Computed values

* zircon-type ZrSiO4, Al_Si-F_O pair, charge -1, spin 1/2, about Cs symmetry, nucleus: F with 1 Al at 1.74 Å and 2 Zr at 2.25 to 2.36 Å, part of the defect, 2.25 Å from the atom with the most spin: PBEsol on HSE06 geometries Voronoi spin population of the atom 0.027 electrons
* zinc-blende silicon carbide, Pt_Si, 3C polytype, charge -1, spin 3/2, about Td symmetry, nucleus: Si with 4 C at 1.87 to 1.89 Å, 6.17 Å from the atom with the most spin, mean of 12 alike: r²SCAN on HSE06 geometries Voronoi spin population of the atom 0.005 electrons
* zinc-blende gallium arsenide, N_As-Se_As pair, charge 0, spin 1/2, about Cs symmetry, nucleus: Ga with 4 As at 2.45 to 2.47 Å, 4.31 Å from the atom with the most spin, mean of 2 alike: DD-PBE0 on HSE06 geometries (remark: this charge is never the stable one; the cell is far too small for this state) Voronoi spin population of the atom 0.021 electrons
* ordered Hf0.5Zr0.5O2 [Pc, #7], Sr_Hf-Ta_Hf pair, polar orthorhombic phase, Hf and Zr in alternate (001) planes, charge 0, spin 1/2, about C1 symmetry, nucleus: Sr with 8 O at 2.32 to 3.05 Å, part of the defect, 2.33 Å from the atom with the most spin: hybrid DFT (HSE06) (remark: this charge is never the stable one) Voronoi spin population of the atom 0.021 electrons, atomic s spin population ρs (PAW sphere) 0.008 electrons, atomic p spin population ρp (PAW sphere) 0.013 electrons, atomic d spin population ρd (PAW sphere) 0.013 electrons, f-electron spin density integrated over the atomic PAW sphere 0.003 electrons
* w-aluminum nitride, Hf_Al-Y_Al pair, charge -1, spin 1, about Cs symmetry, nucleus: Al with 4 N at 1.82 to 1.90 Å, 5.47 Å from the atom with the most spin, mean of 2 alike: r²SCAN on HSE06 geometries Voronoi spin population of the atom 0.008 electrons
* hexagonal La2O3 [P-3m1], Ti on La's site, charge 0, spin 1/2, about Cs symmetry, nucleus: O with 1 Ti at 1.98 Å and 3 La at 2.36 to 2.37 Å, 1.98 Å from the atom with the most spin: r²SCAN on HSE06 geometries Voronoi spin population of the atom 0.040 electrons
* wurtzite gallium nitride, Mg_Ga-Zn_Ga pair, charge -1, spin 1/2, about C1 symmetry, nucleus: Ga with 4 N at 1.92 to 1.95 Å, 1.92 Å from the atom with the most spin, mean of 2 alike: hybrid DFT (HSE06) Voronoi spin population of the atom -0.005 electrons, atomic s spin population ρs (PAW sphere) -0.005 electrons, atomic p spin population ρp (PAW sphere) -0.011 electrons, atomic d spin population ρd (PAW sphere) 0.009 electrons
* m-hafnium oxide, Ta_Hf-Zr_Hf pair, charge -1, spin 1, about C1 symmetry, nucleus: Ta with 7 O at 2.10 to 2.26 Å, part of the defect and with the most spin: DD-PBE0 on HSE06 geometries Voronoi spin population of the atom 1.222 electrons
* zinc-blende Si0.5Ge0.5, P_Ge-O_i pair, an ordered alloy, charge 0, spin 1/2, about Cs symmetry, nucleus: Si with 4 Ge at 2.40 to 2.41 Å, 5.98 Å from the atom with the most spin, mean of 2 alike: hybrid DFT (HSE06) (remark: this charge is never the stable one; probably depends on the cell's size; sensitive to the k-mesh) Voronoi spin population of the atom 0.019 electrons, atomic s spin population ρs (PAW sphere) 0.003 electrons, atomic p spin population ρp (PAW sphere) 0.002 electrons, atomic d spin population ρd (PAW sphere) 0.001 electrons
* boron nitride [F-43m, #216], Si_B-Va_N pair, charge 0, spin 1, about C3v symmetry, nucleus: Si with 3 N at 1.85 Å and 3 B at 2.18 Å, part of the defect and with the most spin: hybrid DFT (HSE06) Voronoi spin population of the atom 0.360 electrons, atomic s spin population ρs (PAW sphere) -0.009 electrons, atomic p spin population ρp (PAW sphere) 0.133 electrons, atomic d spin population ρd (PAW sphere) 0.093 electrons
* tetragonal strontium titanate, Mn_Ti, charge -2, spin 5/2, about Ci symmetry, nucleus: Mn with 6 O at 2.08 to 2.09 Å, part of the defect and with the most spin: hybrid DFT (HSE06) (remark: some of the distortion may be the host's own) Voronoi spin population of the atom 4.501 electrons, atomic s spin population ρs (PAW sphere) 0.018 electrons, atomic p spin population ρp (PAW sphere) 0.022 electrons, atomic d spin population ρd (PAW sphere) 4.432 electrons
* alpha-quartz silica, N_O-S_O pair, charge 0, spin 1/2, about C1 symmetry, nucleus: Si with 3 O at 1.61 to 1.62 Å and 1 N at 1.69 Å, 1.69 Å from the atom with the most spin: PBEsol on HSE06 geometries Voronoi spin population of the atom 0.009 electrons
* baddeleyite (zirconia), La_Zr-Ta_Zr pair, charge +1, spin 1/2, about C1 symmetry, nucleus: Zr with 7 O at 2.01 to 2.71 Å, 2.71 Å from the atom with the most spin: DD-PBE0 on HSE06 geometries (remark: a lower, rearranged state exists) Voronoi spin population of the atom -0.012 electrons
* zircon-type hafnium silicate, La_Hf-H_i pair, charge +1, spin 1/2, about C1 symmetry, nucleus: Si with 4 O at 1.60 to 1.65 Å, 1.65 Å from the atom with the most spin: PBEsol on HSE06 geometries (remark: the defect's images may have set the spin's place) Voronoi spin population of the atom -0.005 electrons
* diamond cubic Si [Fd-3m], Au on Si's site next to Sn on Si's site, charge 0, spin 1/2, about Cs symmetry, nucleus: Si with 3 Si at 2.32 to 2.37 Å and 1 Au at 2.40 Å, with the most spin, mean of 2 alike: r²SCAN on HSE06 geometries Voronoi spin population of the atom 0.184 electrons
* alpha-Al2O3 [R-3c], N on O's site next to interstitial Cu, charge +3, spin 3/2, about C1 symmetry, nucleus: Cu with 5 O at 1.91 to 1.98 Å, 1 N at 1.93 Å and 1 Al at 2.28 Å, part of the defect, 1.93 Å from the atom with the most spin: r²SCAN on HSE06 geometries Voronoi spin population of the atom 0.905 electrons